Simulation summary

Crystal; Symmetry; Case; Method; Remark; Result
SnTi2N; P6_3/mmc, #194; neutral Ti vacancy, 32 atoms per supercell; r2SCAN+SOC; -; N(E) within ~0.4 eV of E_F 0.605 states/eV per atom
MoWTa2N4; P2/m, #10; Bi replacing Ta (site 2 of 2), site fraction 1/8; hybrid DFT (HSE06); -; N(E) within ~0.4 eV of E_F 0.297 states/eV per atom
GaCrNbC; P6_3mc, #186; Si replacing C, site fraction 1/8; DFT-PBEsol; -; N(E) within ~0.4 eV of E_F 0.641 states/eV per atom
bixbyite-type vanadium sesquioxide; -; Co replacing vanadium (site 1 of 2), site fraction 1/16; DFT-PBEsol; -; "N(E) within ~0.4 eV of E_F 0.719 states/eV per atom; spin polarization near the Fermi level 88.62 %; net spin magnetic moment per cell 29.95 μB; max. atomic spin moment m_s 1.659 μB"
Zr2TiMoC4; P-1; Ge substituting for C (next to 2 Mo, 1 Ti and 3 Zr), 1 in 16; r2SCAN+SOC; -; N(E) within ~0.4 eV of E_F 0.300 states/eV per atom
LuAlC; P21/m; -; DFT (LDA); -; N(E) within ~0.4 eV of E_F 0.142 states/eV per atom
TaSn2S3TeSe2; Cm; -; HSE06+D3(BJ); doubtful: the average over energy may be far from the value at the Fermi level itself, and can even change the other way; N(E) within ~0.4 eV of E_F 0.215 states/eV per atom
AgPtSc; P4/nmm, #129; -; HSE12s; -; N(E) within ~0.4 eV of E_F 0.432 states/eV per atom